Computed values

1. triclinic InGa$_{2}$Al$_{3}$As$_{4}$P$_{2}$ in P1: MACE-MPA-0+D3(BJ) (machine-learned potential) compression modulus 83 GPa
2. tetragonal LaAc in P4/mmm: r2SCAN meta-GGA compression modulus 23 GPa
3. rhombohedral ScInAl$_{2}$O$_{6}$ in R3: SevenNet-0+D3(BJ) (machine-learned potential) compression modulus 179 GPa
4. tetragonal ordered InP$_{0.75}$Sb$_{0.25}$ in I$\bar{4}$2m: GFN1-xTB (tight binding) compression modulus 63 GPa
5. orthorhombic ordered EuPtAl$_{2.5}$Ga$_{0.5}$ in Amm2: MACE-MPA-0 (machine-learned potential) compression modulus 77 GPa
6. cubic ordered PbSe$_{0.25}$S$_{0.75}$ in Pm$\bar{3}$m: rVV10+SOC compression modulus 53 GPa
7. LiBiHf2O6 in R3: SevenNet-l3i5 (machine-learned potential) compression modulus 103 GPa
8. CaF2-type cobalt disilicide: r2SCAN meta-GGA compression modulus 198 GPa; vs experiment: CoSi2 (Fm-3m): bulk modulus = 158 GPa (298 K, 660 A film on Si(100), from fitted C11 and C12, Brillouin scattering)
9. hexagonal Ta$_{3}$WN$_{4}$ in P$\bar{6}$m2: GGA-PBE compression modulus 346 GPa
10. orthorhombic Pd$_{3}$Pt$_{3}$Ga$_{2}$ in Fmmm: MACE-MPA-0 (machine-learned potential) compression modulus 169 GPa
11. rhombohedral InScZnO$_{4}$ in R3m: MACE-MPA-0 (machine-learned potential) compression modulus 135 GPa
12. monoclinic Ca$_{4}$CTeI$_{2}$ in C2/m: GGA-PBE compression modulus 27 GPa
13. cubic TaAg$_{4}$W$_{3}$ in Im$\bar{3}$m: EAM (force field) compression modulus 252 GPa
14. monoclinic HgMg$_{3}$Zn$_{2}$S$_{4}$Se$_{2}$ in Cm: PET-OMAD-S (machine-learned potential) compression modulus 58 GPa
15. monoclinic ordered PbGeTe$_{0.5}$Se$_{1.5}$ in Cm: PET-MAD-S 1.6 (machine-learned potential) compression modulus 23 GPa
16. orthorhombic HfZrTiN$_{3}$ in Imm2: SevenNet-0 (machine-learned potential) compression modulus 285 GPa
17. zinc-blende AlP in F-43m: SevenNet-l3i5 (machine-learned potential) compression modulus 86 GPa; vs experiment: bulk modulus = 95 GPa
18. tetragonal In$_{3}$PAs$_{2}$ in I$\bar{4}$m2: GGA-PBEsol compression modulus 59 GPa
19. cubic CsAg$_{3}$Cl$_{4}$ in Pm$\bar{3}$m: GGA-PBEsol compression modulus 34 GPa
20. cubic ordered InSb$_{0.25}$As$_{0.75}$ in P$\bar{4}$3m: GGA-PBEsol compression modulus 51 GPa
21. Y4Ni3PtSb4 in P-43m: SevenNet-l3i5 (machine-learned potential) compression modulus 99 GPa
22. tetragonal Na$_{2}$HgSI in P4/mmm: GGA-PBE compression modulus 21 GPa
23. Na2Li4CdCl8 in I4/mmm: GGA-PBE compression modulus 24 GPa
24. L12 Cu$_{3}$Ag in Pm$\bar{3}$m: PET-MAD-S 1.6 (machine-learned potential) compression modulus 122 GPa
25. orthorhombic CoNiB in Ima2: MACE-MPA-0 (machine-learned potential) compression modulus 246 GPa
26. HfZr7C3N5 in Cm: PET-OMat-S (machine-learned potential) compression modulus 234 GPa
27. tetragonal ordered Ta$_{0.5}$Nb$_{0.5}$C in P4/mmm: r²SCAN+SOC compression modulus 326 GPa
28. monoclinic AlGa$_{2}$As$_{3}$ in Cm: GGA-PBEsol compression modulus 70 GPa
29. tetragonal BaCa$_{2}$PbO in P4/mmm: GGA-PBEsol compression modulus 48 GPa
30. Fe2PtNi9 in Cmmm: MACE-MPA-0 (machine-learned potential) compression modulus 211 GPa
31. monoclinic SnSi$_{2}$CGe$_{2}$ in Cm: PET-MAD-S 1.6 (machine-learned potential) compression modulus 92 GPa
32. rhombohedral PbHgTe$_{2}$ in R3m: PET-OMat-S+D3(BJ) (machine-learned potential) compression modulus 20 GPa